Calculated properties

r2SCAN+rVV10 run on (110) surface of CuBr, top Cu atom (originally bonded to 3 Br) carrying 1 acac (the surface has 1 Br fewer), 1.78 nm² slab cell (remark: the whole slab distorted, so it may not be the real surface) finished: atomic charge of Cu from Bader analysis = 0.67 e, net Bader charge of all ligands = -0.76 e, displacement of the Cu atom away from the surface = 0.19 Å, shortest copper–surface bond length = 2.36 Å, number of bonds still linking the Cu atom to the surface = 2